Simulation summary

## HfZrRh<sub>2</sub> (Cmcm)
r²SCAN, Reuss's bound at 300 K results
r2SCAN-calculated K<sub>Reuss</sub> at 300 K: 175.4 GPa

## BaSn<sub>3</sub>O<sub>4</sub> (P-62c), interstitial Fe atom (Fe<sub>i</sub>)
r²SCAN, against HSE06's band edges results
donor CTL below the CB minimum: 1.08 eV
acceptor ionisation energy (E<sub>A</sub> − E<sub>V</sub>): 2.23 eV
deepest defect level measured from the nearest band edge: 1.08 eV